{"compound": "In5Hf2", "system": "(100) surface slab, thickness ~10 Å, Tl replacing the outermost In atoms", "method": "HSE12", "calculated energy band gap [eV]": 0.00}
{"compound": "SnAuPd4", "space_group": "C2/m", "system": "(100)-oriented surface, 4.2 Å slab", "method": "DFT (PBEsol)", "calculated energy band gap [eV]": 0.00}
{"compound": "MnTiF6 (manganese hexafluorotitanate)", "space_group": "Fm-3m", "system": "(001)-oriented surface, 15.8 Å slab", "method": "DFT (PBEsol)", "calculated energy band gap [eV]": 1.12}
{"compound": "Al5CuY3", "system": "(10-10) surface slab, ~12 Å thick, indexed on the ordered crystal's axes, outermost Y replaced by La", "method": "HSE06 hybrid DFT", "calculated energy band gap [eV]": 0.00}